First-principles data

According to transition-state theory on rev-vdW-DF2//r²SCAN+rVV10 (no better than guessing on published processes), the initial uptake of (cyclopentadienyl)tris(dimethylamido)hafnium after the inhibitor HCOOH (100 Pa; a layer with a one-molecule gap in each cell wherever it stays) on bare W(110) versus amorphous SiO2 with 4.1 OH per nm² (precursor at 10 Pa) (remark: this method missed its lab check on sticking probabilities; first steps on ideal surfaces, not a film's selectivity; one patch of a glass that a learned potential made; the slab has a lower form; this approach missed its lab check on selectivity; uptake on SiO2 is rough; uptake on W(110) is rough) has a log10 of the ratio of the uptake rate on W(110) to that on SiO2 at 150 °C of -12.1.